Simulation summary

A vacancy on the phosphorus sublattice in zincblende GaP [#216] (spin magnetic moments of 1 and 0 μB in charge states -2 and -3, respectively) was studied in HISS (remark: one charge is never the lowest (negative U); the same atoms are lower as another defect; one vibration describes it poorly; such values missed their lab check), where its Huang Rhys factor (charge -2, from the geometry of charge -3) equals 24, its effective phonon energy (charge -2, along the -2/-3 configuration coordinate) equals 12 meV, its Huang Rhys factor (charge -3, from the geometry of charge -2) equals 120 and its effective phonon energy (charge -3, along the -2/-3 configuration coordinate) equals 11 meV. Within DD-r2SCAN, a sulfur–hydrogen defect pair (S(C)–H(i)) in 4H-SiC [#186] (C(k) site, total magnetization 0 μ_B (q = +3) and 1 μ_B (q = +2)) (remark: a lower electronic state was found; it has rearranged away from the named sites; one charge is never the lowest (negative U); the pair isn't bound at some charges; one vibration describes it poorly; such values missed their lab check) is found to have a Huang Rhys factor (charge +3, from the geometry of charge +2) of 20, an effective phonon energy (charge +3, along the +3/+2 configuration coordinate) of 133 meV and an effective phonon energy (charge +2, along the +3/+2 configuration coordinate) of 80 meV. Within HISS, a fluorine–hydrogen defect pair (F(O)–H(i)) in corundum (Al2O3) (spin magnetic moments of 0 and 1 μB in charge states +2 and +1, respectively, metastable in charge state +2) (remark: one charge is never the lowest (negative U); the pair isn't bound at some charges; one vibration describes it poorly; such values missed their lab check) is found to have a Huang Rhys factor (charge +2, from the geometry of charge +1) of 35, an effective phonon energy (charge +2, along the +2/+1 configuration coordinate) of 145 meV, an effective phonon energy (charge +1, along the +2/+1 configuration coordinate) of 72 meV and an emission width at 0 K (hole capture at charge +1) of 0.72 eV. An antimony–tellurium defect pair (Sb(Si)–Te(Si)) in Si-I (spin magnetic moments of 1 and 0 μB in charge states +2 and +1, respectively) was studied in DD-r2SCAN (remark: it has rearranged away from the named sites; the pair isn't bound at some charges; one vibration describes it poorly; such values missed their lab check), where its Huang Rhys factor (charge +2, from the geometry of charge +1) equals 65, its effective phonon energy (charge +2, along the +2/+1 configuration coordinate) equals 8 meV, its Huang Rhys factor (charge +1, from the geometry of charge +2) equals 26 and its effective phonon energy (charge +1, along the +2/+1 configuration coordinate) equals 10 meV. Al on Si's site next to a vacancy of O in α-quartz SiO2 [P3221] (net spin 0 μB at charge +1 and 1 μB at charge 0, in a metastable form at charge 0) was studied in HSE06 hybrid DFT (remark: one charge is never the lowest (negative U); one vibration describes it poorly; such values missed their lab check), where its Huang Rhys factor (charge +1, from the geometry of charge 0) equals 58, its effective phonon energy (charge +1, along the +1/0 configuration coordinate) equals 26 meV, its effective phonon energy (charge 0, along the +1/0 configuration coordinate) equals 37 meV and its emission width at 0 K (hole capture at charge 0) equals 0.67 eV. An arsenic–bismuth defect pair (As(Ge)–Bi(Ge)) in Ge-I (spin magnetic moments of 1 and 0 μB in charge states +1 and 0, respectively) was studied in HSE06 hybrid DFT (remark: one charge is never the lowest (negative U); it has rearranged away from the named sites; one vibration describes it poorly; from an extrapolated curve; such values missed their lab check), where its Huang Rhys factor (charge +1, from the geometry of charge 0) equals 57 and its Huang Rhys factor (charge 0, from the geometry of charge +1) equals 53. A tin–hydrogen defect pair (Sn(C)–H(i)) in C [#227] (spin magnetic moments of 0 and 1 μB in charge states +1 and 0, respectively) was studied in HSE06 hybrid DFT (remark: the pair isn't bound at some charges; one vibration describes it poorly; such values missed their lab check), where its Huang Rhys factor (charge +1, from the geometry of charge 0) equals 13, its effective phonon energy (charge +1, along the +1/0 configuration coordinate) equals 130 meV, its Huang Rhys factor (charge 0, from the geometry of charge +1) equals 6.2, its effective phonon energy (charge 0, along the +1/0 configuration coordinate) equals 106 meV and its emission width at 0 K (hole capture at charge 0) equals 0.26 eV. Within HISS, hydrogen in an interstitial position in zincblende ZnSe [#216] (spin magnetic moments of 0 and 1 μB in charge states +1 and 0, respectively) (remark: a lower electronic state was found; one charge is never the lowest (negative U); one vibration describes it poorly; such values missed their lab check) is found to have a Huang Rhys factor (charge +1, from the geometry of charge 0) of 130, an effective phonon energy (charge +1, along the +1/0 configuration coordinate) of 24 meV and an effective phonon energy (charge 0, along the +1/0 configuration coordinate) of 24 meV. Within HSE06 hybrid DFT, a substitutional zinc impurity at the yttrium site in cubic Y2O3 (Y site with O coordination number 6 and average bond distance 2.28 Å, supercell moment 0 μB for charge -1, 1 μB for charge -2) (remark: it has rearranged away from the named sites; one charge is never the lowest (negative U); one vibration describes it poorly; from an extrapolated curve; such values missed their lab check) is found to have a Huang Rhys factor (charge -2, from the geometry of charge -1) of 66. Within r2SCAN meta-GGA, a substitutional phosphorus impurity at the sulfur site in zincblende ZnS [#216] (spin magnetic moments of 0 and 1 μB in charge states +3 and +2, respectively) (remark: it has rearranged away from the named sites; one charge is never the lowest (negative U); one vibration describes it poorly; one charge would lose its carrier to a band; from an extrapolated curve; such values missed their lab check) is found to have a Huang Rhys factor (charge +3, from the geometry of charge +2) of 42. A vacancy on the oxygen sublattice in bromellite (BeO) (spin magnetic moments of 1 and 0 μB in charge states -3 and -4, respectively, metastable in charge state -3) was studied in HSE06 hybrid DFT (remark: one charge is never the lowest (negative U); the same atoms are lower as another defect; an unsure charge correction; one vibration describes it poorly; such values missed their lab check), where its Huang Rhys factor (charge -3, from the geometry of charge -4) equals 23, its effective phonon energy (charge -3, along the -3/-4 configuration coordinate) equals 75 meV, its Huang Rhys factor (charge -4, from the geometry of charge -3) equals 19 and its effective phonon energy (charge -4, along the -3/-4 configuration coordinate) equals 61 meV. Within HSE06 hybrid DFT, an oxygen–oxygen defect pair (O(i)–O(i)) in InGaZnO4 [#10] (ordered cation arrangement, net magnetization 0 μB (q = 0), 1 μB (q = -1), local-minimum rather than ground-state structure for q = 0) (remark: a lower electronic state was found; it has rearranged away from the named sites; one charge is never the lowest (negative U); the pair isn't bound at some charges; one vibration describes it poorly; such values missed their lab check) is found to have a Huang Rhys factor (charge 0, from the geometry of charge -1) of 72, an effective phonon energy (charge 0, along the 0/-1 configuration coordinate) of 34 meV and an effective phonon energy (charge -1, along the 0/-1 configuration coordinate) of 36 meV. Within HISS, a vacancy–hydrogen defect pair (V(O)–H(i)) in ordered Hf0.5Zr0.5O2 [#7] (O position, neighbour shell 2 Hf + 2 Zr averaging 2.19 Å, spin moment 1 μB at q = 0, 0 μB at q = -1, metastable at q = 0) (remark: one charge is never the lowest (negative U); one vibration describes it poorly; such values missed their lab check) is found to have a Huang Rhys factor (charge 0, from the geometry of charge -1) of 28, an effective phonon energy (charge 0, along the 0/-1 configuration coordinate) of 36 meV, a Huang Rhys factor (charge -1, from the geometry of charge 0) of 24 and an effective phonon energy (charge -1, along the 0/-1 configuration coordinate) of 36 meV. A fluorine–indium defect pair (F(O)–In(Hf)) in m-HfO2 (O site with Hf coordination number 3 and average bond distance 2.08 Å, supercell moment 1 μB for charge -1, 0 μB for charge -2) was studied in HISS (remark: one charge is never the lowest (negative U); it has rearranged away from the named sites; one vibration describes it poorly; such values missed their lab check), where its Huang Rhys factor (charge -1, from the geometry of charge -2) equals 97, its effective phonon energy (charge -1, along the -1/-2 configuration coordinate) equals 22 meV and its effective phonon energy (charge -2, along the -1/-2 configuration coordinate) equals 25 meV. N on O's site next to interstitial H in wurtzite ZnO [P63mc] (net spin 1 μB at charge +1 and 0 μB at charge 0, in a metastable form at charge 0) was studied in DD-r2SCAN (remark: one vibration describes it poorly; such values missed their lab check), where its Huang Rhys factor (charge +1, from the geometry of charge 0) equals 18, its effective phonon energy (charge +1, along the +1/0 configuration coordinate) equals 37 meV, its Huang Rhys factor (charge 0, from the geometry of charge +1) equals 26, its effective phonon energy (charge 0, along the +1/0 configuration coordinate) equals 44 meV and its emission width at 0 K (electron capture at charge +1) equals 0.37 eV. Within DD-r2SCAN, a vacancy on the boron sublattice in h-BN (spin magnetic moments of 1 and 0 μB in charge states -2 and -3, respectively, metastable in charge state -2) (remark: an unsure charge correction; one vibration describes it poorly; such values missed their lab check) is found to have a Huang Rhys factor (charge -2, from the geometry of charge -3) of 47, an effective phonon energy (charge -2, along the -2/-3 configuration coordinate) of 32 meV, a Huang Rhys factor (charge -3, from the geometry of charge -2) of 8.0, an effective phonon energy (charge -3, along the -2/-3 configuration coordinate) of 72 meV and an emission width at 0 K (electron capture at charge -2) of 0.37 eV. A lithium–fluorine defect pair (Li(Ga)–F(i)) in wurtzite GaN (spin magnetic moments of 0 and 1 μB in charge states -1 and -2, respectively) was studied in DD-r2SCAN (remark: a lower electronic state was found; one vibration describes it poorly; such values missed their lab check), where its Huang Rhys factor (charge -1, from the geometry of charge -2) equals 72, its effective phonon energy (charge -1, along the -1/-2 configuration coordinate) equals 27 meV and its effective phonon energy (charge -2, along the -1/-2 configuration coordinate) equals 37 meV. Interstitial aluminum in w-AlN (spin magnetic moments of 0 and 1 μB in charge states +3 and +2, respectively, metastable in charge state +2) was studied in r2SCAN meta-GGA (remark: one charge is never the lowest (negative U); one vibration describes it poorly; from an extrapolated curve; such values missed their lab check), where its Huang Rhys factor (charge +2, from the geometry of charge +3) equals 42. Ge on La's site in hexagonal La2O3 [P-3m1] (net spin 0 μB at charge -1 and 1 μB at charge -2) was studied in HISS (remark: one charge is never the lowest (negative U); one vibration describes it poorly; from an extrapolated curve; such values missed their lab check), where its Huang Rhys factor (charge -2, from the geometry of charge -1) equals 95. O on N's site next to interstitial H in β-Si3N4 [P63/m] (on the N site with 3 Si neighbours at a mean 1.74 Å, net spin 1 μB at charge -1 and 0 μB at charge -2, in a metastable form at charge -1) was studied in HSE06 hybrid DFT (remark: one charge is never the lowest (negative U); it has rearranged away from the named sites; the pair isn't bound at some charges; one vibration describes it poorly; such values missed their lab check), where its Huang Rhys factor (charge -1, from the geometry of charge -2) equals 33, its effective phonon energy (charge -1, along the -1/-2 configuration coordinate) equals 51 meV, its Huang Rhys factor (charge -2, from the geometry of charge -1) equals 45, its effective phonon energy (charge -2, along the -1/-2 configuration coordinate) equals 41 meV and its emission width at 0 K (hole capture at charge -2) equals 0.51 eV. A vacancy on the titanium sublattice in rutile TiO2 [#136] (spin magnetic moments of 2 and 1 μB in charge states 0 and -1, respectively) was studied in HSE06 hybrid DFT (remark: one charge is never the lowest (negative U); one vibration describes it poorly; depends on the cell's size; from an extrapolated curve; such values missed their lab check), where its Huang Rhys factor (charge 0, from the geometry of charge -1) equals 73.